Task: estimate the HSE12 result for triclinic scandium titanium nitride (Sc<sub>2</sub>Ti<sub>2</sub>N<sub>3</sub>) (P-1).
Answer: density of states within about 0.4 eV of the Fermi level 0.261 states/eV per atom

Task: estimate the HSE06 result for tetragonal intermetallic CaLa<sub>2</sub>Zn (P4/mmm).
Answer: density of states within about 0.4 eV of the Fermi level 0.798 states/eV per atom

Q: What does HSE06 give for a neutral Sr vacancy (site 2 of 3) in Sr7Au3 (P63mc) (40-atom cell)?
A: The density of states within about 0.4 eV of the Fermi level is 0.635 states/eV per atom.

Q: What does HISS give for the point defect Ge<sub>Si</sub> in monoclinic scandium aluminum silicide (Sc<sub>2</sub>AlSi<sub>2</sub>) (C2/m) (1 out of 12)?
A: The density of states within about 0.4 eV of the Fermi level is 0.334 states/eV per atom.

Task: estimate the r2SCAN result for the point defect Zr<sub>Mg</sub><sup>0</sup> in tetragonal intermetallic MgZr<sub>2</sub>Sn (I4/mmm) (supercell size: 36 atoms).
Answer: density of states within about 0.4 eV of the Fermi level 0.633 states/eV per atom

Q: What does TM give for the point defect P<sub>Se</sub> (site 2 of 5) in trigonal Hf<sub>5</sub>S<sub>3</sub>Se<sub>5</sub>Te<sub>2</sub> (P3m1) (1 out of 15)?
A: The density of states within about 0.4 eV of the Fermi level is 0.168 states/eV per atom.

Q: What does r2SCAN+rVV10 give for tetragonal intermetallic NbMnPt<sub>14</sub> (P4/mmm)?
A: The density of states within about 0.4 eV of the Fermi level is 0.971 states/eV per atom, the spin polarisation near the Fermi level is 5.94 % and the largest spin moment on one atom is 4.148 μB.

Task: estimate the HSE06 result for the point defect Ga<sub>Si</sub> (site 2 of 2) in orthorhombic Ti<sub>10</sub>Ge<sub>3</sub>Si<sub>3</sub> (Amm2) (1 out of 6).
Answer: density of states within about 0.4 eV of the Fermi level 0.421 states/eV per atom

Q: What does HSE12s give for the point defect Vac<sub>W</sub><sup>0</sup> (site 1 of 2) in monoclinic vanadium tungsten chromium boride (VW<sub>3</sub>Cr<sub>2</sub>B<sub>4</sub>) (C2) (supercell size: 30 atoms)?
A: The density of states within about 0.4 eV of the Fermi level is 0.277 states/eV per atom.

Task: estimate the HSE06 result for the point defect Cl<sub>Se</sub> (3-fold site) in cubic Sb<sub>5</sub>Se<sub>8</sub> (F-43m) (1 out of 32) (remark: doubtful: the cells may differ in a second way, such as a distortion that only some of them made, so their differences needn't come from the stated change).
Answer: density of states within about 0.4 eV of the Fermi level 0.276 states/eV per atom

Q: What does mBEEF give for the point defect S<sub>Bi</sub> in rhombohedral La<sub>2</sub>AsBi (R-3m) (1 out of 7) (remark: doubtful: the average over energy may be far from the value at the Fermi level itself, and can even change the other way)?
A: The density of states within about 0.4 eV of the Fermi level is 0.180 states/eV per atom.

Q: What does r2SCAN give for cubic magnesium rhodium carbide (Mg<sub>2</sub>Rh<sub>6</sub>C) (Fm-3m)?
A: The density of states within about 0.4 eV of the Fermi level is 0.712 states/eV per atom.

Task: estimate the r2SCAN result for CuIn4MnSe8 (R3m).
Answer: density of states within about 0.4 eV of the Fermi level 0.189 states/eV per atom, spin polarisation near the Fermi level 75.81 % and largest spin moment on one atom 4.205 μB

Task: estimate the HISS result for the point defect Cl<sub>P</sub> (next to 3 Ta and 3 W) in hexagonal tantalum tungsten molybdenum phosphide (TaW<sub>2</sub>MoP<sub>4</sub>) (P-6m2) (1 out of 16).
Answer: density of states within about 0.4 eV of the Fermi level 0.321 states/eV per atom

Q: What does PBEsol give for the point defect V<sub>In</sub><sup>0</sup> (site 1 of 4) in monoclinic intermetallic BaMg<sub>4</sub>In<sub>8</sub> (C2/m) (supercell size: 26 atoms)?
A: The density of states within about 0.4 eV of the Fermi level is 0.430 states/eV per atom.

Q: What does r2SCAN give for the point defect Cu<sub>Zn</sub> in cubic intermetallic ZnSn<sub>2</sub> (Fm-3m) (1 out of 8) (remark: doubtful)?
A: The density of states within about 0.4 eV of the Fermi level is 0.301 states/eV per atom.

Q: What does MS-B86bl give for the point defect Ti<sub>Mo</sub><sup>0</sup> in triclinic intermetallic Ti<sub>4</sub>Mo (P-1) (supercell size: 30 atoms)?
A: The density of states within about 0.4 eV of the Fermi level is 1.373 states/eV per atom.

Q: What does HSEsol give for TaMo7N8 (Cm)?
A: The density of states within about 0.4 eV of the Fermi level is 0.267 states/eV per atom.

Task: estimate the PBEsol result for hexagonal niobium ruthenium germanide (NbRuGe) (P-6m2).
Answer: density of states within about 0.4 eV of the Fermi level 0.542 states/eV per atom

Task: estimate the HSE06 result for the point defect Al<sub>Cu</sub> in tetragonal SrCuO<sub>2</sub> (doped with 8.33% aluminum).
Answer: density of states within about 0.4 eV of the Fermi level 0.129 states/eV per atom

Task: estimate the HSE06 result for rhombohedral Ti<sub>2</sub>S<sub>3</sub> (titanium sesquisulfide) (R-3).
Answer: density of states within about 0.4 eV of the Fermi level 0.368 states/eV per atom

Q: What does r2SCAN+SOC give for trigonal intermetallic BaCaPt<sub>2</sub>Ga<sub>2</sub> (P-3m1)?
A: The density of states within about 0.4 eV of the Fermi level is 0.545 states/eV per atom.

Task: estimate the rev-vdW-DF2 result for the point defect V<sub>Ir</sub><sup>0</sup> in tetragonal intermetallic Hf<sub>2</sub>TaIr (P4/mmm) (supercell size: 32 atoms).
Answer: density of states within about 0.4 eV of the Fermi level 0.874 states/eV per atom

Task: estimate the r2SCAN result for the point defect Al<sub>Mg</sub> (site 2 of 2) in tetragonal intermetallic Ba<sub>5</sub>CaMg<sub>4</sub> (P4/mmm) (1 out of 16).
Answer: density of states within about 0.4 eV of the Fermi level 0.997 states/eV per atom

Q: What does HSE06 give for the point defect Sn<sub>Bi</sub> in tetragonal copper bismuth selenide (Cu<sub>3</sub>BiSe<sub>4</sub>) (I-42m) (1 out of 4)?
A: The density of states within about 0.4 eV of the Fermi level is 0.283 states/eV per atom.

Q: What does OFR2 give for a neutral Cu-on-In antisite in Y3Cu2In3 (P31m) (24-atom cell)?
A: The density of states within about 0.4 eV of the Fermi level is 0.654 states/eV per atom.

Q: What does MS-PBEl give for cubic intermetallic Fe<sub>3</sub>Pt (Pm-3n)?
A: The density of states within about 0.4 eV of the Fermi level is 0.541 states/eV per atom, the spin polarisation near the Fermi level is -43.09 % and the largest spin moment on one atom is 2.846 μB.
As measured, Fe3Pt (Cu3Au type, Pm-3m) has an ordered moment of 2.7 μB (for Fe, 4.2 K, atomically ordered).

Q: What does optB88-vdW give for the point defect V<sub>Al</sub><sup>0</sup> (site 3 of 5) in orthorhombic intermetallic Pt<sub>3</sub>NiCuAl<sub>7</sub> (Amm2) (supercell size: 24 atoms)?
A: The density of states within about 0.4 eV of the Fermi level is 0.518 states/eV per atom.

Task: estimate the mBEEF result for the point defect Cd<sub>Sn</sub> in trigonal intermetallic Nb<sub>6</sub>FeSn<sub>2</sub> (P31m) (1 out of 6).
Answer: density of states within about 0.4 eV of the Fermi level 0.792 states/eV per atom

Task: estimate the HSE06 result for orthorhombic intermetallic W<sub>2</sub>Ru<sub>5</sub>Co (Amm2).
Answer: density of states within about 0.4 eV of the Fermi level 0.615 states/eV per atom

Task: estimate the HSE06 result for the point defect Au<sub>Pt</sub> (site 1 of 4) in tetragonal intermetallic RuPt<sub>9</sub>Pd<sub>2</sub> (P4/mmm) (1 out of 18).
Answer: density of states within about 0.4 eV of the Fermi level 1.021 states/eV per atom

Task: estimate the BEEF-vdW result for SrAgZn (P-62m).
Answer: density of states within about 0.4 eV of the Fermi level 0.631 states/eV per atom